conversion of adsorbed Ir(C2H5)(CO)3 and adsorbed hydrogen into adsorbed Ir(CO)3 and adsorbed C2H6 on Ir(111) by harmonic transition-state theory on RPBE//rev-vdW-DF2 (remark: a ligand is bound by another atom than usual; the barrier may be far too high, as the path may not begin at the reactant's lowest pose; only an estimate, as no saddle converged) => common logarithm of the rate constant of the forward reaction in s⁻¹ per site, at 200 °C and unit coverages 3.8, common logarithm of the rate constant of the forward reaction in s⁻¹ per site, at 300 °C and unit coverages 5.6, common logarithm of the rate constant of the forward reaction in s⁻¹ per site, at 400 °C and unit coverages 6.8
conversion of adsorbed Al(C2H5)2 and adsorbed RuF5 into adsorbed Al(C2H5)2F and adsorbed RuF4 on Al-terminated RuAl(100) by harmonic transition-state theory on r2SCAN+rVV10//rev-vdW-DF2 (remark: the same calculation in rev-vdW-DF2 missed its lab check on barriers; a lower minimum lies just before the saddle) => common logarithm of the rate constant of the forward reaction in s⁻¹ per site, at 200 °C and unit coverages 9.8, common logarithm of the rate constant of the forward reaction in s⁻¹ per site, at 300 °C and unit coverages 10.5, common logarithm of the rate constant of the forward reaction in s⁻¹ per site, at 400 °C and unit coverages 11.0
conversion of adsorbed Rh(CH2CHCH2)3 and adsorbed oxygen into adsorbed Rh(CH2CHCH2)2 and adsorbed CH2CHCH2O on Rh(111) by harmonic transition-state theory on rev-vdW-DF2 (remark: this method missed its lab check on barriers; a lower path, on which other bonds change too, may exist; only an estimate, as no saddle converged) => common logarithm of the rate constant of the forward reaction in s⁻¹ per site, at 200 °C and unit coverages 10.5, common logarithm of the rate constant of the forward reaction in s⁻¹ per site, at 300 °C and unit coverages 10.9, common logarithm of the rate constant of the forward reaction in s⁻¹ per site, at 400 °C and unit coverages 11.1, log10 of the site-normalized backward rate constant in s⁻¹ at unit coverages, 300 °C -4.6
the reaction Al(CH3CH(CH2)CH3)2I* → Al(CH3CH(CH2)CH3)I* + CH3CH(CH2)CH3* on Al-terminated θ-CuAl2(001) by harmonic transition-state theory on r2SCAN+rVV10//rev-vdW-DF2 (remark: the same calculation in rev-vdW-DF2 missed its lab check on barriers; an earlier saddle may be higher; no saddle was found on the path) => log10 kf(200 °C) in s⁻¹ 8.8, log10 kf(300 °C) in s⁻¹ 9.6, log10 kf(400 °C) in s⁻¹ 10.3, log10 of the site-normalized backward rate constant in s⁻¹ at unit coverages, 300 °C 8.8, log₁₀ of the surface reaction probability per collision from the gas phase at 300 °C 0.0